DFT results

Si(111), with one H on each top Si atom, after adsorbing 2.6 HF per nm², 1.15 nm² cell by rev-vdW-DF2//r2SCAN+rVV10 (remark: a rebuilt layer, which a real surface needn't reach; r2SCAN+rVV10 missed its lab check on level shifts) → vacuum level shift relative to the unmodified surface, referenced to the electrostatic potential deep in the slab 0.50 eV
fluorinated α-Al2O3 (0001) slab, 15.3 bridging F per nm², 2.2 O per nm² replaced by 2 F each, 1.37 nm² cell by rev-vdW-DF2//r2SCAN+rVV10 (remark: a rebuilt layer, which a real surface needn't reach) → vacuum level shift relative to the unmodified surface, referenced to the electrostatic potential deep in the slab 0.57 eV
AlN(10-10), with one NH2 on each top Al and one H on each top N, after replacing 4.3 NH2 per nm² by Cl, 0.93 nm² cell by HSE06//r2SCAN+rVV10 → vacuum level shift relative to the unmodified surface, referenced to the electrostatic potential deep in the slab 0.65 eV
hydroxylated monoclinic HfO2(001), with 7.6 bridging OH per nm², after replacing 1.9 OH per nm² by Cl, 1.05 nm² cell by RPBE//r2SCAN+rVV10 → vacuum level shift relative to the unmodified surface, referenced to the electrostatic potential deep in the slab 0.27 eV
initially clean, siloxane-terminated α-quartz SiO2(0001) with 7.0 O/nm² replaced by F (2 F per O), 1.44 nm² cell by r2SCAN+rVV10 (remark: a rebuilt layer, which a real surface needn't reach) → vacuum level shift relative to the unmodified surface, referenced to the electrostatic potential deep in the slab 0.62 eV
surface formed by adsorbing HF on bare MgO(100) at an areal density of 8.5 nm⁻², 1.41 nm² cell by HSE06//r2SCAN+rVV10 (remark: a rebuilt layer, which a real surface needn't reach) → vacuum level shift relative to the unmodified surface, referenced to the electrostatic potential deep in the slab 0.11 eV
hydroxylated β-Ga2O3(010), with 5.8 terminal OH and 5.8 bridging OH per nm², after replacing 8.7 OH per nm² by F, 1.37 nm² cell by HSE06//r2SCAN+rVV10 (remark: a rebuilt layer, which a real surface needn't reach) → vacuum level shift relative to the unmodified surface, referenced to the electrostatic potential deep in the slab 1.76 eV
hydroxylated anatase TiO2(001) (4.7 terminal OH nm⁻²) after exchange of 1.6 OH nm⁻² for Cl, 1.28 nm² cell by rev-vdW-DF2//r2SCAN+rVV10 → vacuum level shift relative to the unmodified surface, referenced to the electrostatic potential deep in the slab 0.45 eV
Si0.5Ge0.5(100)-(2×1), with one H on each dimer atom, after replacing 4.9 H per nm² by Cl, 1.23 nm² cell by rev-vdW-DF2//r2SCAN+rVV10 (remark: one random arrangement of the alloy; r2SCAN+rVV10 missed its lab check on level shifts) → vacuum level shift relative to the unmodified surface, referenced to the electrostatic potential deep in the slab 0.98 eV
initially bare wurtzite-structure ZnO(10-10) in which each of 4.5 O per nm² has been replaced by 2 Cl, 1.34 nm² cell by HSE06//r2SCAN+rVV10 (remark: a rebuilt layer, which a real surface needn't reach) → vacuum level shift relative to the unmodified surface, referenced to the electrostatic potential deep in the slab 0.81 eV
initially bare m-ZrO2(-111) after adsorption of 3.0 HCl/nm², 1.33 nm² cell by RPBE//r2SCAN+rVV10 → vacuum level shift relative to the unmodified surface, referenced to the electrostatic potential deep in the slab 0.59 eV
a rearranged form of amorphous InGaZnO4 with OH, after adsorbing 0.9 HCl per nm², 1.16 nm² cell by rev-vdW-DF2//r2SCAN+rVV10 (remark: a rebuilt layer, which a real surface needn't reach; one patch of a glass that a learned potential made) → vacuum level shift relative to the unmodified surface, referenced to the electrostatic potential deep in the slab 0.44 eV
a rearranged form of amorphous Si3N4 with F and NH, after replacing 5.2 N per nm² by 3 F each, 1.16 nm² cell by rev-vdW-DF2//r2SCAN+rVV10 (remark: a rebuilt layer, which a real surface needn't reach; one patch of a glass that a learned potential made) → vacuum level shift relative to the unmodified surface, referenced to the electrostatic potential deep in the slab 1.28 eV
initially unpassivated, dimerized germanium (100) in the buckled p(2×2) structure, after adsorbing 6.3 oxygen atoms per nm², 1.28 nm² cell by r2SCAN+rVV10 (remark: a rebuilt layer, which a real surface needn't reach; this method missed its lab check on level shifts) → vacuum level shift relative to the unmodified surface, referenced to the electrostatic potential deep in the slab 0.44 eV
otherwise bare In2O3(111) slab in the bixbyite structure carrying 3.4 adsorbed HCl per nm², 1.78 nm² cell by rev-vdW-DF2//r2SCAN+rVV10 → vacuum level shift relative to the unmodified surface, referenced to the electrostatic potential deep in the slab 0.46 eV